{"compound": "AlGa₃BAs₅", "space_group": "R3m", "method": "PBEsol+D3", "remark": "doubtful: it includes the strain energy of another functional's geometry", "formation energy referenced to the R3m phases of Ga₄BAs₅ and Al₄BAs₅ [meV atom⁻¹]": 7.522}